DFT results

PBE+D3(BJ) gives V2WMoS8 [P3m1] an average volume per atom of 16.9 Å^3/atom.